DFT results

According to PBEsol, a Ga atom occupying an Al lattice site (Ga_Al) in hexagonal NbAuAl in P-6m2 (1 in 12) has a substitutional energy of 0.11 eV.